Task: estimate the HSE06+D3 result for Cd6(SH)S5Cl (space group Pmc2_1).
Answer: formation energy -0.72 eV per atom

Task: estimate the r²SCAN result for RbBa3Hf3O8ClF2 (space group P4/nmm).
Answer: formation energy -3.56 eV per atom

Q: What does r²SCAN give for BaZn3(NH2)3F5 (space group P1)?
A: The formation energy is -1.49 eV per atom.

Q: What does GGA-PBEsol give for NbS2 (space group I4/m)?
A: The formation energy is -1.02 eV per atom.
In experiments on NbS2 (phase not stated), the formation enthalpy is -356 kJ/mol (298.15 K).

Q: What does r2SCAN+rVV10 give for SnSe (space group Pnma)?
A: The formation energy is -0.45 eV per atom.
As measured, SnSe (SOL-B) has a formation enthalpy of -22.6 kcal/mol (298 K).

Task: estimate the r²SCAN result for Tm6YP3S6 (space group P-31m).
Answer: formation energy -2.19 eV per atom

Task: estimate the r²SCAN result for TaCN3 (space group R-3c).
Answer: formation energy -0.43 eV per atom

Q: What does r²SCAN give for Ti4Re3Pd (space group P4/mmm)?
A: The formation energy is -0.52 eV per atom.

Q: What does r2SCAN+D4 give for BiAuTe3Cl (space group P-3m1)?
A: The formation energy is -0.34 eV per atom.

Task: estimate the r2SCAN+U result for Ti3O4 (space group P1).
Answer: formation energy -2.95 eV per atom

Task: estimate the GGA-PBEsol result for BaPdPt2 (space group R-3m).
Answer: formation energy -0.61 eV per atom

Task: estimate the r²SCAN result for AlRuO4 (space group I41md).
Answer: formation energy -1.99 eV per atom

Q: What does r²SCAN give for BaSnTeO6 (space group P312)?
A: The formation energy is -1.96 eV per atom.

Task: estimate the r²SCAN result for Mg8TiHg7 (space group R3m).
Answer: formation energy -0.17 eV per atom

Q: What does r²SCAN give for NbMo2Te5I (space group Pmmn)?
A: The formation energy is -0.38 eV per atom.

Q: What does r²SCAN give for ReCoAlSi (space group F-43m)?
A: The formation energy is -0.25 eV per atom.

Q: What does HSE06+D3 give for MgIn2Te4 (space group R-3m)?
A: The formation energy is -0.55 eV per atom.

Q: What does r²SCAN give for YHf2Au7 (space group P4/nmm)?
A: The formation energy is -0.63 eV per atom.

Q: What does r2SCAN+rVV10 give for InSn2Sb (space group I-42d)?
A: The formation energy is 0.01 eV per atom.

Q: What does r²SCAN give for LiAg24Ca7F48 (space group Cm)?
A: The formation energy is -2.02 eV per atom.

Q: What does r2SCAN+rVV10 give for Cu5Sn4Sb2 (space group P-3m1)?
A: The formation energy is 0.03 eV per atom.

Q: What does r2SCAN+rVV10 give for HgSn10As30 (space group R-3m)?
A: The formation energy is -0.03 eV per atom.

Task: estimate the r²SCAN result for BaLaAu3 (space group Cmcm).
Answer: formation energy -0.85 eV per atom

Q: What does r²SCAN give for KPt4Ge12 (space group Im-3)?
A: The formation energy is -0.24 eV per atom.